Computed values

Within r²SCAN, a (112)-oriented Sc<sub>2</sub>C<sub>3</sub> surface (I4/mmm) is found to have a surface energy σ of 1.44 J/m2.